Calculated properties

orthorhombic ordered ZnBr<sub>1.75</sub>Cl<sub>0.25</sub> in #42; HSE06+D3(BJ); atomic volume: 27.4 Å3/atom
monoclinic AsNb<sub>2</sub>P<sub>5</sub>Ta<sub>2</sub>V<sub>2</sub> in #8; SevenNet-0 (machine-learned potential); E<sub>f</sub>: -0.81 eV/atom